In the lab, TiO2 (rutile, P42/mnm) shows an electron affinity of 4 eV (single crystal, derived from Au barrier height, assuming effective mass 9 m0, Au Schottky barrier). We ran DFT (r2SCAN) on the (010) facet of brookite (titanium(IV) oxide) (t_film = 13.9 Å) and found that its electron affinity (EA) is 5.5 eV.